Cl1 Fe1 O4 W1 in P4/nmm | r2SCAN+U+rVV10 | shear elastic modulus: 18 GPa | Young's modulus of elasticity: 49 GPa
Ga1 Ge1 Li1 N4 Si1(102) surface in I$\bar{4}$ | r2SCAN | E$_{surf}$: 2.33 J/m2
Ba3NiTe4 in P21/c | r2SCAN | density: 5.31 g cm⁻³ | formation energy with respect to competing phases: 26 meV per atom | energy of cohesion: 4.09 eV per atom
B4 Cr2 V1 in Immm | r2SCAN | net magnetization: 0.00 μB/atom
Pt3 S2 in Pnnm | PBEsol | volume: 16.4 Å^3/atom
Ag3 Ga1 Se4 Sr1 in Pca2$_{1}$ | r2SCAN+rVV10 | volume: 25.3 Å^3/atom
C14 TiMn$_{2}$, double counting: fixed, bands: r2scan, kelvin: 600 | r2SCAN+DMFT at 600 K with a fixed double counting | relative DMFT spectral weight of the magnetic ions at the poorer gap edge (taken as 0 for no gap or a gap set by a wide band): 0.00 %
Ca1 Ga2 Te4 in P$\bar{3}$m1 | r2SCAN | density: 4.86 g cm⁻³ | energy of cohesion: 3.16 eV per atom | Fermi-level density of states: 0.031 per eV per atom
Cu1 Lu3 O5 in P2$_{1}$/m | r2SCAN | volume: 14.3 Å^3/atom
Cu5GaO3S in P-3m1 | r2SCAN+rVV10 | net magnetization: 0.00 μB/atom
Co2 Ni1 O6 Sn1 in R3 | r2SCAN+U+rVV10 | volume: 9.7 Å^3/atom
NdFeO$_{3}$ (neodymium orthoferrite) in R$\bar{3}$c | HSE06 | HSE06 mean altermagnetic band splitting: 0.022 eV